DFT results

[PET-OMAD-S (machine-learned potential)] Al3B5Sb8 (P3m1) (remark: doubtful: it includes the strain energy of another functional's geometry): heat of formation = 0.43 eV atom⁻¹
[revPBE] Ge3Si3N8 (R3) (remark: doubtful: it includes the strain energy of another functional's geometry): heat of formation = -0.36 eV atom⁻¹
[PBE+U] AgMn3F7 (Imma): heat of formation = -2.59 eV atom⁻¹
[PBE+D3(BJ)] indium sesquitelluride (C2/m): heat of formation = -0.20 eV atom⁻¹ [lab value: In2Te3 (F-43m): formation enthalpy -191.7 kJ/mol]